Calculated properties

formula	space group	system	theory	remark	highest optical phonon frequency at Γ [cm⁻¹]
CuGaSSe	I2_12_12_1, No. 24	-	r²SCAN	without LO-TO splitting	333
C15 Co2Nb	-	+3% biaxial strain parallel to (001), zero out-of-plane strain	r²SCAN	without LO-TO splitting	313
Cu3Ti4W	P4/mmm, No. 123	-	r²SCAN	without LO-TO splitting	285
Pd2V3	I4/mmm, No. 139	-	GGA-PBEsol	without LO-TO splitting	328
Co2Ge2Ni	R3m, No. 160	-	SevenNet-l3i5 (machine-learned potential)	without LO-TO splitting	266
PdV	Pmma, No. 51	-	rev-vdW-DF2	without LO-TO splitting	238
PdPtSn4	P4/mmm	-	GGA-PBEsol	without LO-TO splitting	167
Cd2Al2Se5	P-3m1	-	SevenNet-l3i5+D3(BJ) (machine-learned potential)	without LO-TO splitting	452